Q: What does DFT-r2SCAN give for Cl diffusion along the Σ19 (116)[1-10] symmetric tilt grain boundary in bcc Mo (remark: this method missed its lab check)?
A: The energy penalty for substitutional occupancy by Cl relative to its most stable state there is 1.02 eV and the energy of the Cl interstitial/interstitialcy relative to the lowest-energy Cl configuration there is 0.00 eV.

Task: estimate the RPBE result for Cl diffusion along the coincidence interface of Rh(111) with Al-terminated α-Al2O3(0001) (commensurate 3:1 interface supercell, rotated 30°, Al2O3 strained -2.2%/-2.2%) (remark: the same calculation in r2SCAN missed its lab check; an idealized interface; the cell's two interfaces act on each other across the thin layer).
Answer: energy penalty for substitutional occupancy by Cl relative to its most stable state there 0.75 eV and substitutional chlorine–rhodium vacancy pair energy relative to the most stable chlorine state there 0.00 eV

Task: estimate the DFT-PBEsol result for Cl diffusion along the coincidence interface of Mo(110) with N-terminated wurtzite AlN(000-1) (commensurate 6:5 interface supercell, rotated 19.5°, AlN strained 1.4%/-0.6%) (remark: the same calculation in r2SCAN missed its lab check; an idealized interface).
Answer: energy penalty for substitutional occupancy by Cl relative to its most stable state there 0.00 eV and substitutional chlorine–molybdenum vacancy pair energy relative to the most stable chlorine state there 0.37 eV

Q: What does DFT-r2SCAN give for Cl diffusion along the coincidence interface of Ir(111) with bcc Ta(110) (matched at 6:5 surface cells, rotated by 19.5°, Ta strained by 0.8% and -1.3%) (remark: this method missed its lab check; an idealized interface)?
A: The energy penalty for substitutional occupancy by Cl relative to its most stable state there is 0.38 eV.